* Si(100)-(2×1):F with F–Si–Si–F dimers, surface Si atom (bonded to F and Si, and to O and Ru of the adsorbate; 0.8 Å below the adsorbate-free surface's top heavy atom) beside reacted RuO4 (split into O2Ru (on Si) and 2 × O (on Si)), coverage 0.85 per nm²: r2SCAN on r2SCAN+rVV10 geometries (remark: other products may be lower) ground-state Bader charge of Si 2.01 e, net Bader charge of the core-ionized silicon atom, core-hole charge included 1.37 e
* bare (001) surface of C54-TiSi₂, Si atom (bonded to 2 H, and to 2 Si and Ti of the surface) of intact adsorbed SiH2, coverage 0.64 per nm²: r2SCAN on r2SCAN+rVV10 geometries (remark: the thin slab distorts; the surface is metastable, as it has a lower form) ground-state Bader charge of Si 0.75 e, net Bader charge of the core-ionized silicon atom, core-hole charge included -0.56 e, core-hole-induced increase in the adsorbate's Bader electron count (overestimates CT) 1.71
* clean monoclinic ZrO₂(1̄11) surface, Si atom (bonded to 3 H and N; one of 2 alike) of intact adsorbed trisilylamine, coverage 0.75 per nm²: r2SCAN on r2SCAN+rVV10 geometries (remark: at best metastable, as a reacted form is lower) ground-state Bader charge of Si 2.73 e, net Bader charge of the core-ionized silicon atom, core-hole charge included 2.02 e, core-hole-induced increase in the adsorbate's Bader electron count (overestimates CT) 0.16, initial-state ΔBE(Si 2p3/2) range across like atoms (max − min) 0.18 eV
* (0001) face of ruthenium with 25% of its hcp hollows filled by oxygen in a 2×2 superstructure, Si atom (in a molecule with no bond to the surface; bonded to O and 3 C) of intact adsorbed SiMe3(OEt), coverage 0.99 per nm²: r2SCAN on r2SCAN+rVV10 geometries (remark: the hole is probably overscreened in this small cell) net Bader charge of the core-ionized silicon atom, core-hole charge included 2.24 e, core-hole-induced increase in the adsorbate's Bader electron count (overestimates CT) 0.32
* bare β-Si3N4(0001), surface Si atom (bonded to 3 N, and to O of the adsorbate; 0.2 Å below the adsorbate-free surface's top heavy atom; one of 2 alike) beside reacted H2O2 (split into 2 × OH (on Si)), coverage 0.67 per nm²: r2SCAN on r2SCAN+rVV10 geometries (remark: the surface is metastable, as it has a lower form; other products may be lower) ground-state Bader charge of Si 3.11 e, net Bader charge of the core-ionized silicon atom, core-hole charge included 3.12 e, initial-state ΔBE(Si 2p3/2) range across like atoms (max − min) 0.10 eV
* zircon (ZrSiO₄), N_O–F_O center, charge 0: r2SCAN net atomic charge from Bader analysis for one Si atom 4.7 Å from the center of the defect 3.18 e, net atomic charge from Bader analysis for one O atom 5.1 Å from the center of the defect -1.48 e, net atomic charge from Bader analysis for one O atom 5.4 Å from the center of the defect -1.47 e, net atomic charge from Bader analysis for one O atom 5.5 Å from the center of the defect -1.49 e
* bare hexagonal La2O3(0001), Si atom (in Cl2HSi; bonded to H and 2 Cl, and to O of the surface) of reacted SiHCl3 (split into Cl2HSi (on La and O) and Cl (on La)), coverage 0.83 per nm²: r2SCAN on r2SCAN+rVV10 geometries (remark: other products may be lower; a little less sure, as it converged slowly) net Bader charge of the core-ionized silicon atom, core-hole charge included 2.47 e, core-hole-induced increase in the adsorbate's Bader electron count (overestimates CT) 0.31
* hydroxylated α-Al2O3(0001), with 15.3 bridging OH per nm², Si atom (in Cl4Si2; bonded to 3 Cl and Si) of the adsorbed product of the step O-H* + O-Si(SiCl3)Cl2* → (O)2Si(SiCl3)Cl* + HCl (earlier: Si2Cl6 binds at O-H and loses Cl as HCl; SiCl3 = trichlorosilyl), coverage 0.73 per nm²: r2SCAN on r2SCAN+rVV10 geometries (remark: the product may have lower forms) ground-state Bader charge of Si 1.86 e, net Bader charge of the core-ionized silicon atom, core-hole charge included 1.33 e, core-hole-induced increase in the adsorbate's Bader electron count (overestimates CT) 0.18
* hydroxylated α-quartz SiO₂(101̄0) with 7.6 vicinal silanol groups per nm², Si atom (in SiH3; bonded to 3 H, and to O of the surface) of the adsorbed product of the step O-H* + SiH3(NiPr2) → O-SiH3* + HNiPr2, coverage 0.76 per nm²: r2SCAN on r2SCAN+rVV10 geometries (remark: the product may have lower forms) ground-state Bader charge of Si 2.77 e, net Bader charge of the core-ionized silicon atom, core-hole charge included 2.19 e, core-hole-induced increase in the adsorbate's Bader electron count (overestimates CT) 0.25
* clean monoclinic HfO₂(1̄11) surface, Si atom (bonded to 4 F, and to O of the surface) of intact adsorbed SiF4, coverage 0.76 per nm²: r2SCAN on r2SCAN+rVV10 geometries (remark: at best metastable, as a reacted form is lower) ground-state Bader charge of Si 3.27 e, net Bader charge of the core-ionized silicon atom, core-hole charge included 3.53 e, core-hole-induced increase in the adsorbate's Bader electron count (overestimates CT) 0.31